DFT results

bare Ir(111) surface, Br atom (bonded to Ti, and to Ir of the surface; one of 3 alike) of intact adsorbed TiBr4, coverage 0.98 per nm² | r2SCAN+rVV10 | interatomic distance between bonded Br and Ti atoms 2.60 Å | Br–Ir bond length to the surface 2.53 Å | height along the surface normal, measured from the adsorbate-free slab's topmost heavy atom 2.6 Å